Simulation summary

| Crystal | Space group | System | Method | Remark | Result |
|---|---|---|---|---|---|
| non-crystalline InGaZnO4 | - | H atom (neighbours Zn at 1.67 Å (which has 3 O), Zn at 1.70 Å (3 O); nearest O at 2.47 and 2.49 Å) at an O vacancy holding one H (charge 0; as H on metal; the missing O was bonded to 2 Ga and 2 Zn; nearest metals Zn at 1.7 Å, Zn at 2.0 Å, Ga at 2.2 Å, Ga at 2.4 Å and Zn at 3.4 Å) | LAK on r²SCAN geometries | a learned potential made the glass; this form is never the stable one in HSE06 | s-orbital spin population in the atom's PAW sphere 0.003 electrons |
| bare Ta(110) | - | surface Ta atom (bonded to H and 10 Ta, and to O of the adsorbate; 0.1 Å above the adsorbate-free surface's top heavy atom) beside reacted OH (split into O (on Ta) and H (on Ta)), coverage 0.81 per nm² | PBEsol ΔSCF on r²SCAN+rVV10 geometries | other products may be lower | EB(Ta 4f7/2) (EF = 0, calibrated to one experimental line) 22.31 eV; Ta 4f7/2 binding energy shift relative to the substrate peak 0.75 eV |
| hexagonal AlTi2N | No. 194 | cadmium diffusion by exchange with a vacancy, substitutional on the Al site, paired with V_Al | PBEsol on r²SCAN geometries | not checked against measurements; activation energies built on it missed their lab check | migration barrier within the (001) plane 0.75 eV; energy of the highest solute–vacancy exchange transition state above the lowest-energy solute–vacancy pair 0.66 eV |
| uncovered (0001) face of ruthenium | - | band of the bend of CH bonded to two C and Ru (mixed with the bend of CH bonded to two C; the 3rd highest in wavenumber of 6 such; 2 modes per cell) at the reacting site before the step C5H5* + H* → CpH (earlier: CpH dissociates at a bond to H), slab model with a cell area of 1.0 nm² | rev-vdW-DF2 | such values missed their lab check in r2SCAN+rVV10 | intensity-weighted centroid of the harmonic frequencies 1025 cm^-1 |
| IrO2 | P42/mnm | cleavage on the (100) plane, rutile-type structure, cut between atomic planes 0.53 Å apart, with O outermost on both sides | DFT-r2SCAN | r2SCAN probably overstates the clean faces' magnetism | largest local moment μ_max for a cleavage gap opened by 2.6 Å without relaxation 0.29 Bohr magnetons; largest local moment μ_max for a cleavage gap opened by 3.6 Å without relaxation 0.30 Bohr magnetons; largest site magnetic moment with the two halves moved rigidly far apart 0.30 Bohr magnetons |
| corundum (Al2O3) | - | V_O-F_O pair, μ_tot(q = +3) = 0 μB, μ_tot(q = +2) = 1 μB, q = +3 in a metastable atomic configuration | DFT-r2SCAN | the pair isn't bound at some charges; this method missed its lab check | (3+/2+) CTL above the VBM 2.18 eV; (3+/2+) CTL below the CBM 4.97 eV |
| gaseous Ga(C9H15N2)2(Me) (C9H15N2 has SMILES CC(C)(C)NCc1ccc[n-]1) | - | from the crystal with space group P21/c, 8 formula units per primitive cell, hypothetical packing copied from the Al analogue | rev-vdW-DF2 | - | total dipole moment 4.86 D; mean bond length ⟨d(Ga–N)⟩ 1.975 Å; mean bond length ⟨d(Ga–C)⟩ 1.960 Å |
| ferroelectric orthorhombic HfO2 | - | H_i-Ta_Hf pair, charge -1, C1 symmetry, local vibrational mode: the 2nd highest of 3 | DFT-r2SCAN | - | harmonic frequency shift on replacing the defect's hydrogen with deuterium -415.9 cm^-1; harmonic isotopic frequency ratio ω_H/ωD (D substituted for the H atom of the defect) 1.395 |
| amorphous In-Ga-Zn oxide (In:Ga:Zn = 3:1:2) | - | O atom (bonded to 2 In and 2 Zn; 3.84 Å from the defect) at interstitial H (charge +1; as a hydroxyl; nearest metals In at 2.5 Å, Ga at 2.5 Å, In at 2.6 Å, In at 2.7 Å and Zn at 2.8 Å) | DFT-r2SCAN | not checked against measurements; a learned potential made the glass; without the cell's charged background, about 0.2 eV higher per unit of positive charge; with the core hole its sign may differ | initial-state O 1s core-level binding energy shift relative to the O average in the defect-free film -0.23 eV; initial-state chemical shift of the O 1s XPS binding energy from the same atom's defect-free value 0.04 eV |
| non-crystalline In-Zn oxide of metal composition In:Zn = 1:1 | - | In atom (with a share of the trapped electrons; neighbours O at 2.15, 2.26, 2.28 and 2.31 Å; nearest metal Zn at 2.63 Å; 3.48 Å from the defect) at interstitial H (charge -1; as a hydroxyl; nearest metals Zn at 2.5 Å, Zn at 2.5 Å, In at 2.6 Å, In at 2.9 Å and In at 3.1 Å) | HSE06 on r²SCAN geometries | such values missed their lab check, which had only other elements; a learned potential made the glass; it may ionize in a larger cell; metals trap two of the electrons, and in HSE06 such forms are almost never as stable as charge +1; includes a lasting rearrangement of the glass | ¹¹⁵In quadrupole coupling C_Q (eQV_zz/h) -247 MHz; ηQ 0.23 |
| bare InP(110) | - | etch step *In + *PH2 + HBr(g) → *In-Br + PH3(g) (HBr turning PH2 into PH3; once the site has reacted with 2 HBr), 1.47 nm² cell | rev-vdW-DF2//r²SCAN+rVV10 | not checked against measurements; a lower path may exist; the reference surface relaxed to a lower form | E(TS) − E(adsorbed state) 0.15 eV; TS energy relative to separated reactants -0.15 eV; energy barrier of the back reaction from the adsorbed products 1.47 eV |
| polar orthorhombic (Pca21) ZrO2 with Y on 12.5% of the cation sites and W on 6.25% of the cation sites | - | stress-free, one quasi-random Zr26Y4W2O64 cell, uniform polarization reversal through the tetragonal structure | HSE06 on r²SCAN+rVV10 geometries | the tetragonal structure is distorted | calculated VBM–CBM gap (at the transition state) 3.97 eV |